Computed values

Calculations on TiP3O9 (titanium(III) metaphosphate) in #9 with r2SCAN+U shifted to the HSE06 gap yield a RI at 589 nm (along b) of 1.63, a refractive index at 589 nm at 48° to the c axis of 1.65 and a refractive index n at 11° from [100] (λ = 589 nm) of 1.66. Calculations on LaCu2CmO4 in P-3m1 with r2SCAN shifted to the HSE06 gap yield a no(589 nm) of 2.22 and a refractive index nc at 589 nm of 2.07. With r2SCAN shifted to the HSE06 gap + SOC, we obtain for PbIn2SnCl6 in #146 a no(589 nm) of 2.29 and a refractive index nc at 589 nm of 2.47. With r2SCAN shifted to the HSE06 gap, we obtain for GdAg2O4 in #15 a refractive index n at 64° from [100] (λ = 589 nm) of 2.06, a refractive index at 589 nm at 20° to the c axis of 2.52 and a RI at 589 nm (along b) of 2.96. Calculations on NaY(IO3)4 in #9 with r2SCAN+rVV10 shifted to the HSE06 gap yield a refractive index at 589 nm normal to the bc plane of 2.01, a RI at 589 nm (along b) of 2.04 and a refractive index nc at 589 nm of 2.09. Calculations on SrHgCl6 in P-1 with r2SCAN+rVV10 shifted to the HSE06 gap yield a refractive index n at 45° from [100] (λ = 589 nm) of 1.71, a n(589 nm) at 41° from the b axis of 1.85 and a refractive index at 589 nm at 24° to the c axis of 2.70. With r2SCAN+U shifted to the HSE06 gap, we obtain for Na3CoGa3O8 in #166 a no(589 nm) of 2.14 and a refractive index nc at 589 nm of 1.90. With r2SCAN+rVV10 shifted to the HSE06 gap, we obtain for SrCeCuSe2S in #63 a refractive index along the a axis at 589 nm of 2.50, a RI at 589 nm (along b) of 2.42 and a refractive index nc at 589 nm of 2.50. Calculations on V2CoIrSi2 in #6 with r2SCAN shifted to the HSE06 gap yield a RI at 589 nm (along b) of 7.03, a refractive index along the a axis at 589 nm of 7.08 and a refractive index at 589 nm normal to the ab plane of 7.20. Calculations on Rb3Tl2Cl3F2 in #139 with r2SCAN+rVV10 shifted to the HSE06 gap yield a no(589 nm) of 1.66 and a refractive index nc at 589 nm of 1.65. With r2SCAN shifted to the HSE06 gap, we obtain for KAl(NH2)4 in C2221 a refractive index along the a axis at 589 nm of 1.56, a RI at 589 nm (along b) of 1.59 and a refractive index nc at 589 nm of 1.59. Calculations on Sr3PbBr8 in C222 with r2SCAN+rVV10 shifted to the HSE06 gap yield a refractive index along the a axis at 589 nm of 1.82, a RI at 589 nm (along b) of 1.83 and a refractive index nc at 589 nm of 1.85. With r2SCAN shifted to the HSE06 gap, we obtain for Li2CaPuF8 in #82 a no(589 nm) of 1.53 and a refractive index nc at 589 nm of 1.55. Calculations on NpO2F2 (neptunyl fluoride) in #166 with r2SCAN+rVV10 shifted to the HSE06 gap yield a no(589 nm) of 1.60 and a refractive index nc at 589 nm of 1.92. With r2SCAN shifted to the HSE06 gap + SOC, we obtain for LaAuO2 in #194 a no(589 nm) of 2.28 and a refractive index nc at 589 nm of 2.19. With r2SCAN shifted to the HSE06 gap, we obtain for GeAs2O7 in #2 a n(589 nm) at 43° from the b axis of 1.74, a refractive index at 589 nm at 28° to the c axis of 1.77 and a refractive index n at 43° from [100] (λ = 589 nm) of 1.77. Calculations on In2Po5 in C2/m with r2SCAN+rVV10 shifted to the HSE06 gap yield a RI at 589 nm (along b) of 4.75, a refractive index at 589 nm at 20° to the c axis of 4.45 and a refractive index n at 14° from [100] (λ = 589 nm) of 4.74. With r2SCAN+rVV10 shifted to the HSE06 gap, we obtain for Ba2BN2Br in #166 a no(589 nm) of 1.91 and a refractive index nc at 589 nm of 2.00. With r2SCAN shifted to the HSE06 gap, we obtain for Na3Ag(CO3)2 in C2/m a refractive index at 589 nm at 42° to the c axis of 1.53, a refractive index n at 25° from [100] (λ = 589 nm) of 1.68 and a RI at 589 nm (along b) of 1.71. With r2SCAN shifted to the HSE06 gap + SOC, we obtain for Cs2PbCd2Te4 in C2/m a RI at 589 nm (close to the ab-plane normal) of 3.09, a refractive index n at 3° from [100] (λ = 589 nm) of 3.26 and a RI at 589 nm (along b) of 3.32. With r2SCAN+U+rVV10 shifted to the HSE06 gap, we obtain for WCl5 (tungsten pentachloride) in #12 a refractive index n at 21° from [100] (λ = 589 nm) of 2.25, a RI at 589 nm (along b) of 2.27 and a refractive index at 589 nm at 15° to the c axis of 2.44. Calculations on CuPSe4 in #15 with r2SCAN+rVV10 shifted to the HSE06 gap yield a refractive index at 589 nm at 24° to the c axis of 2.77, a RI at 589 nm (along b) of 3.05 and a refractive index n at 40° from [100] (λ = 589 nm) of 4.24. Calculations on KPu(AsO4)2 in #12 with r2SCAN shifted to the HSE06 gap yield a RI at 589 nm (along b) of 1.96, a refractive index n at 34° from [100] (λ = 589 nm) of 1.98 and a refractive index at 589 nm at 32° to the c axis of 2.00. Calculations on KSF5 in #9 with r2SCAN shifted to the HSE06 gap yield a refractive index at 589 nm at 32° to the c axis of 1.40, a RI at 589 nm (along b) of 1.54 and a refractive index n at 48° from [100] (λ = 589 nm) of 1.54.